Task: estimate the DFT (PBEsol) result for the (100) facet of Ge₂Si₂C [Imm2] (7.1 Å thick film) (remark: doubtful: the cells may differ in a second way, such as a distortion that only some of them made, so their differences needn't come from the stated change).
Answer: work function Φ 4.42 eV

Task: estimate the DFT (LDA) result for the (10-10) surface of Ni2Cu7 [P-31m] (7.5 Å film) (remark: doubtful: it includes the strain energy of another functional's geometry).
Answer: surface energy per unit area 2.39 J/m2

Q: What does hybrid DFT (HSE06) give for NaSr₄Ta₃O₁₂ [Im-3m]?
A: The calculated bandgap is 4.73 eV.

Q: What does DFT (LDA) give for the point defect Al_{Ni} in rhombohedral nickel carbide (x_Al = 4.17%)?
A: The electronic density of states near the Fermi level (within about 0.4 eV) is 0.571 states/eV per atom.

Task: estimate the r2SCAN+SOC result for Ca₂IrAgC [P4/mmm].
Answer: electronic density of states near the Fermi level (within about 0.4 eV) 0.351 states/eV per atom

Q: What does DFT (r2SCAN) give for the point defect V_{Al}× (next to 5 Al, 8 Fe and 1 Ta) in TaFe₄Al₃ [P4/mmm] (32-site supercell) (remark: doubtful)?
A: The maximum site-projected spin moment is 2.660 μ_B.

Q: What does r2SCAN+SOC give for a neutral Zr-on-In antisite in Zr2AgIn [I4/mmm] (32-atom cell)?
A: The electronic density of states near the Fermi level (within about 0.4 eV) is 0.971 states/eV per atom.

Q: What does DFT (r2SCAN) give for the point defect In_{Si} in monoclinic Pt₃Si (1 out of 8)?
A: The electronic density of states near the Fermi level (within about 0.4 eV) is 0.356 states/eV per atom.

Task: estimate the HSE12s result for Zn substituting for Co in CsCo2Se2 [I4/mmm] (25% Zn).
Answer: electronic density of states near the Fermi level (within about 0.4 eV) 0.004 states/eV per atom, total spin moment per cell 7 μ_B and maximum site-projected spin moment 2.674 μ_B

Task: estimate the DFT (PBEsol) result for Mg₄Ga₂BiSbN₈ [Pm].
Answer: K_0 128 GPa

Task: estimate the DFT (r2SCAN) result for the (100) facet of Y₂IrNi [P2₁/m] (15.6 Å thick film).
Answer: electronic density of states near the Fermi level (within about 0.2 eV) 0.559 states/eV per atom

Task: estimate the BLYP result for the (100) facet of Mg₄ZnSe₅ [I-4m2] (4.1 Å thick film) (remark: doubtful: it includes the strain energy of another functional's geometry).
Answer: surface energy per unit area 0.31 J/m2

Q: What does optPBE-vdW give for the point defect Sn_{Zn}× in TiNbZnSn [Pmmm] (32-site supercell)?
A: The electronic density of states near the Fermi level (within about 0.4 eV) is 0.536 states/eV per atom.

Q: What does DFT (r2SCAN) give for W₈NiIr₁₁Co₁₂ [Cmm2]?
A: The length of lattice vector a is 8.546 angstrom, the lattice constant b is 10.72 angstrom and the lattice constant c is 9.150 angstrom.

Task: estimate the DFT (LDA) result for the (110) facet of silver aluminate [I-42d] (5.2 Å thick film).
Answer: electron affinity 4.68 eV

Q: What does DFT (PBEsol) give for the (100) facet of RbNa₂AuO₂ [Pnnm] (11.2 Å thick film)?
A: The electron affinity is 2.03 eV.